Calculated properties

At the HSE06 level, a (010) film of CuInS2 (about 8 Å thick (on the ordered crystal's own axes), with Se for the outermost S) shows a CBM depth below vacuum of 4.03 eV. According to PBEsol, Cd incorporated on the In sublattice (Cd_In) in monoclinic Hf2TiInC (#10) (1-in-6 replacement) (remark: doubtful: it relaxed to a cell whose proportions differ from the given one's by over 8%) has a ΔE_sub of 0.33 eV. At the HSEsol level, B incorporated on the N sublattice (B_N) in tetragonal Sr4In2N (#141) (1-in-4 replacement) (remark: doubtful: a missing or small moment may come from starting with too little spin, or none) shows a density of electronic states g(E) within roughly 0.4 eV on either side of the Fermi level of 0.515 states/eV per atom. At the SevenNet-l3i5 (machine-learned potential) level, the (110) surface of YSc4Ir5 (P4/mmm) (9.1 Å film) shows a surface energy γ of 1.14 J m-2. According to HSE06, trigonal Ni9Ga3B2C (#164) has a density of electronic states g(E) within roughly 0.4 eV on either side of the Fermi level of 0.348 states/eV per atom. At the HSE06 level, monoclinic In2Al3N5(100) (#5) (14.6 Å thick film) shows a mean nearest-neighbor separation of 1.909 angstrom, a slab thickness d between the centres of the outermost atoms of 14.28 angstrom and a smallest interatomic separation of 1.764 angstrom. At the HSE06 level, P incorporated on the S sublattice (P_S) (5-fold site) in orthorhombic LaAuS2 (#57) (1-in-16 replacement) shows a ΔE_sub of 2.57 eV. At the r2SCAN level, CaBiS2Cl (C2/m) shows a calculated Eg of 2.35 eV. At the r2SCAN level, Se incorporated on the Br sublattice (Se_Br) (6-fold site) in tetragonal RbLiBr2 (#129) (1-in-16 replacement) (remark: doubtful: the cell's symmetry or starting geometry may have kept it from a lower structure) shows a mean dopant–nearest-neighbour distance of 2.517 angstrom. At the PBEsol level, orthorhombic TaPtGe (#62) shows a density of electronic states g(E) within roughly 0.4 eV on either side of the Fermi level of 0.549 states/eV per atom. At the PBEsol level, hexagonal TiMnGaC(10-10) (#186) (5.1 Å thick film) (remark: doubtful) shows a highest spin magnetic moment among all atomic sites of 1.756 Bohr magnetons. According to r2SCAN, tetragonal GdCoSi3(100) (#107) (8.1 Å thick film) has an electron work function of 4.10 eV.